Calculated properties

With harmonic transition-state theory on r2SCAN+rVV10//rev-vdW-DF2, we obtain for the dissociation step *CHCCHCCHC → *CHCCHCCH + *C on the (100) facet of Rh (remark: the same calculation in rev-vdW-DF2 missed its lab check on barriers; the barrier may be too low, as DFT didn't follow the whole path) a log₁₀ of the forward rate constant kf (s⁻¹) at 200 °C of 3.4, a log₁₀ of the forward rate constant kf (s⁻¹) at 300 °C of 5.1, a log₁₀ of the forward rate constant kf (s⁻¹) at 400 °C of 6.3 and a log10 kb (s⁻¹ per site, unit coverages) at 300 °C of 1.3.
With harmonic transition-state theory on rev-vdW-DF2, we obtain for chd* → cyclo[CH2CHCHCHCHCH]* + H* on the (0001) facet of Ru precovered with 11.8 F per square nanometre (1.02 nm² cell, chd: 1,3-cyclohexadiene) (remark: this method missed its lab check on clean surfaces' barriers; includes a transfer of charge that depends on the cell, and is probably overstated; the barrier may be too low, as DFT didn't follow the whole path; may be too fast, as any rise to the separated fragments isn't counted) a log₁₀ of the forward rate constant kf (s⁻¹) at 200 °C of 5.9, a log₁₀ of the forward rate constant kf (s⁻¹) at 300 °C of 6.9 and a log₁₀ of the forward rate constant kf (s⁻¹) at 400 °C of 7.7.
Calculations on the dissociation of adsorbed CF3C(O)O into adsorbed CF2C(O)O and F on O-precovered Ir(111) (5.8 O atoms per nm²) (surface cell area 1.03 nm²) with harmonic transition-state theory on optB88-vdW//rev-vdW-DF2 (remark: the same calculation in rev-vdW-DF2 missed its lab check on clean surfaces' barriers) yield a log₁₀ of the forward rate constant kf (s⁻¹) at 200 °C of -8.8, a log₁₀ of the forward rate constant kf (s⁻¹) at 300 °C of -4.9, a log₁₀ of the forward rate constant kf (s⁻¹) at 400 °C of -2.2 and a log10 kb (s⁻¹ per site, unit coverages) at 300 °C of 0.4.